Q: What does dielectric-dependent range-separated hybrid r²SCAN give for a single Co atom adsorbed on a suspended h-BN monolayer (remark: such values missed their lab check)?
A: The (+/0) level relative to the valence band maximum is 3.06 eV, the charge-state transition energy E(+1/0) on the absolute vacuum scale is -4.78 eV, the (0/−) level relative to the valence band maximum is 6.29 eV and the charge-state transition energy E(0/-1) on the absolute vacuum scale is -1.56 eV.

Q: What does r²SCAN + Landauer transport give for Ta at the Σ13 (510)[001] symmetric tilt grain boundary in bcc Mo (substituting for Mo, 1.32 solute atoms per nm²) (remark: this method missed its lab check on pure metals' clean boundaries; may not be converged)?
A: The RA_doped − RA_clean is 0.005 fΩ m², the resistance-area product is 0.593 fΩ m², the average electron reflection coefficient is 42.3 % and the ballistic Landauer conductance per unit area is 0.7127 ×10¹⁵ S/m².

Q: What does transition-state theory on optB88-vdW//r²SCAN+rVV10 give for the reaction Ru(EtCp)2 → C14H17Ru* + H* (by C-H scission; Ru(EtCp)2 = bis(ethylcyclopentadienyl)ruthenium) at a full inhibitor layer of 1,3-dimethylimidazol-2-ylidene (bound by IMe → C5H7N2* + ½ H2; 3.4 per nm²) on Cu (111), bare (at a gas pressure of 10 Pa, in a 1.48 nm² simulation cell) (remark: not checked against measurements; an unconfirmed saddle; the inhibitors move aside, over an unknown barrier; with estimated vibrations)?
A: The Arrhenius parameter E_a for the rate constant from the adsorbed state at 250 °C is 2.49 eV, the log10 of the rate constant from the adsorbed state in s⁻¹ at 250 °C is -10.1, the decadic logarithm of the reverse reaction rate constant, k in s⁻¹, at 250 °C is 9.5 and the log10 of the fraction of impinging molecules that react at 250 °C is -21.1.

Q: What does PBEsol + Boltzmann transport with a constant mean free path give for cubic IrSn₂ in Fm3̄m, no. 225 (r2SCAN-optimized geometry) (remark: the same calculation in r2SCAN missed its lab check)?
A: The 295 K Hall concentration (unsigned, from the mean Hall coefficient) is 1.56 ×10²² cm⁻³ and the μ_H(295 K) per nm of mean free path is 3.46 cm²/(V s).

Q: What does RPBE on r²SCAN geometries give for Cu_i in amorphous Ru₈₀P₂₀ (relaxed from the largest voids, site-averaged) (remark: the same calculation in r2SCAN missed its lab check; a learned potential made the glass; other atoms move most in some hops; single hops understate the barrier to diffusion)?
A: The single-hop diffusion barrier, easiest hop is 0.94 eV.

Q: What does r²SCAN on r²SCAN+rVV10 geometries give for intact adsorbed SiH2I2 on (0001)-oriented β-Si₃N₄ with surface concentrations of 6.0 × 10¹⁴ NH₂/cm² and 6.0 × 10¹⁴ NH/cm² (θ = 0.67 nm⁻²)?
A: The vacuum level with the adsorbate relative to that of the adsorbate-free surface is 1.62 eV.

Task: estimate the RPBE//rev-vdW-DF2 result for CH₂OH(ads) → CH₂(ads) + OH(ads) on Ru(101̄1).
Answer: energy barrier for the surface reaction from the adsorbed initial state 0.59 eV

Task: estimate the r2SCAN meta-GGA result for an O atom (bonded to 1 Ga and 2 Zn; to 1 In, 1 Ga and 2 Zn without the defect; 3.58 Å from the defect) at interstitial H (charge -1; as H on metal; nearest metals Zn at 1.7 Å, Zn at 1.8 Å, Ga at 3.0 Å, Ga at 3.0 Å and Zn at 3.2 Å) in InGaZnO₄ (amorphous) (remark: such values missed their lab check; a learned potential made the glass; usually not the lowest form at this charge; the sign means little, as η is near 1).
Answer: ¹⁷O quadrupolar coupling constant C_Q -2.42 MHz and asymmetry parameter of the nuclear quadrupole interaction 0.91

Q: What does r2SCAN meta-GGA give for hydrogen hopping between interstitial positions in orthorhombic molybdenum mononitride (MoN) in Pnma, no. 62 (at the highest-energy saddle point for 3D diffusion, H coordinated by 1 N) (remark: rough, from a coarse k-mesh)?
A: The relaxation volume is 4.5 Å³.

Q: What does optB88-vdW//rev-vdW-DF2 give for the dissociation step *CHCHCH → *C₂H₂ + *CH on the (111) facet of NiSi terminated by both Ni and Si (remark: not checked against measurements)?
A: The reaction energy for separately adsorbed reactants and products is 0.27 eV.

Task: estimate the HSE06 ΔSCF on r²SCAN geometries result for Hᵢ–C_Si in alpha-quartz silica in P3₂21, no. 154 (charge +1, atom: O with 1 H at 0.97 Å and 1 Si at 1.63 Å, 1.0 Å from the defect) (remark: such values missed their lab check).
Answer: O 1s binding energy shift with respect to the pristine bulk 1.03 eV

Task: estimate the harmonic transition-state theory on r²SCAN+rVV10//rev-vdW-DF2 result for the reaction Hacac* → acac* + H* on Al-terminated θ-CuAl2(001) (Hacac: acetylacetone (enol), acac: acetylacetonate) (remark: the same calculation in rev-vdW-DF2 missed its lab check on barriers).
Answer: log10 of the rate constant of the forward reaction in s⁻¹ at 200 °C 13.0, log10 of the rate constant of the forward reaction in s⁻¹ at 300 °C 13.1, log10 of the rate constant of the forward reaction in s⁻¹ at 400 °C 13.1 and log10 of the reaction probability per incident gas molecule at 300 °C 0.0

Q: What does r2SCAN meta-GGA give for a Ga atom (bonded to 5 O; 3.75 Å from the defect) at an O vacancy holding one H (charge +1; as H on metal; the missing O was bonded to 2 In and 2 Ga; nearest metals In at 2.2 Å, Ga at 2.4 Å, Ga at 2.4 Å, In at 2.8 Å and Ga at 3.4 Å) in a-In-Ga-O (cation ratio In:Ga = 1:1) (remark: such values missed their lab check; a learned potential made the glass)?
A: The ⁷¹Ga quadrupolar coupling constant C_Q is 12.9 MHz and the asymmetry parameter of the nuclear quadrupole interaction is 0.38.

Task: estimate the r²SCAN+rVV10 result for one He atom in organosilicate glass (SiCOH) with CH3/Si = 1 (Si₂₂C₂₂O₃₃H₆₆ model) (at the TS, bottleneck of one cell, d(center–nearest atom) = 1.64 Å in the unperturbed host, guest–host d_min = 2.29 Å for He···H) (remark: the glass is a bond-switching model; the top is approximate, as no saddle converged).
Answer: highest harmonic frequency from the guest-only partial Hessian 210 cm^-1 and harmonic vibrational frequency of the guest's 2nd highest mode with the glass atoms frozen 170 cm^-1

Q: What does r²SCAN+rVV10 give for an unsupported 6-cation-layer (100) slab cleaved from ferroelectric o-Hf₀.₅Zr₀.₅O₂ (Pca21) (polar axis c, Hf and Zr in alternate planes, 1×2 cell, bare, doped with 1 Ge for Hf per 51 Å² cell, dopants in the outermost cation layer at the face with the lower vacuum level before doping) (remark: not checked against measurements; the doped film is only metastable)?
A: The average effective coordination number (ECN) of germanium atoms is 4.0, the average Ge bond length is 1.795 Å, the average Bader effective charge of Ge is 2.40 e and the mean change of the bond vectors well away from the dopants is 0.01 Å.

Task: estimate the HISS result for a Si dangling bond (backed by two Si and one O) with added OH near the interface of Al2O3 on Si(001) (interface 2 (lower Si(001) face in contact with Al₂O₃), 0.6 Å into the Si) (remark: one site in one model; the site was built around H, so may be tight; a lower structure may be missing; the passivant also bonds to other atoms; not checked against measurements).
Answer: passivation reaction energy (negative if exothermic) exchanging atoms with O2 molecules and H2 molecules (Fermi level at mid-gap of Si) -4.96 eV and reaction energy ΔE of defect + H₂O → passivated defect + 1/2 H₂ (Fermi level at Si midgap, negative when exothermic) -2.20 eV